Q: What does r²SCAN, for the best-conducting or the mean polarisation give for Ca2Mg2Pd [I4/mmm]?
A: The lowest plasmon energy for the most conductive or the average polarisation is 9.99 eV.